How well do first-principles methods describe Tl7Sb2 (Im-3m)?

Density
- calculated, r2SCAN+rVV10: 10.4 g/cm³
- experiment: 10.67 g/cm³ (single crystal, X-ray diffraction)

Band gap
- calculated, r2SCAN+rVV10: 0.00 eV
- experiment: 0 eV (a metal, no gap)